DFT results

[BLYP] CdSnZn2Te4 in C2/m, +3% biaxial strain in the (010) plane, other dimensions held: density of states within about 0.2 eV of the Fermi energy = 0.174 states/eV per atom
[SCAN] Rh3Al in I4/mmm (remark: doubtful: it includes the strain energy of another functional's geometry): formation energy per atom = -0.6 eV/atom
[GGA-PBEsol] PtPdSn in C2/m, #12: formation energy per atom = -0.4 eV/atom
[r2SCAN meta-GGA] HfMgB4 in P6/mmm, #191, superlattice with 2/2 periodicity: mean atomic volume = 10 Å3/atom
[SCAN] AgAuAl2O4 in P-6m2, #187: effective mass of electrons = 0.57 m₀
[HSE06 hybrid DFT] TaTiN2 in Pmn21 (remark: doubtful: it includes the strain energy of another functional's geometry): formation energy per atom = -1.1 eV/atom
[r2SCAN meta-GGA] Ta2Nb2W4B3C in Cm, #8: volumetric mass density = 13.54 g cm⁻³, mean distance to the closest neighbouring atom = 2.167 Å, unit cell dimension a = 9.759 Å, lattice constant b = 6.232 Å, cell parameter along the c axis = 7.184 Å, conventional-cell β = 131.8 °
[GGA-PBEsol] SrAl2Te4 in P4/nbm, #125, -1% isotropic strain within the (110) plane: calculated energy band gap = 1.2 eV